Computed values

* Mo(CH3)F4 adsorbed on the Mo (110) facet: rev-vdW-DF2 (remark: some starts fell apart, so it may be short-lived) d_min(Mo_ads-Mo_surf) 2.63 Å, nearest surface Mo distance from adsorbate C 2.38 Å, nearest surface Mo distance from adsorbate H 2.01 Å, nearest surface Mo distance from adsorbate F 2.07 Å, intra-adsorbate Mo–C bond length 2.18 Å, maximum C–H bond distance in the adsorbate 1.16 Å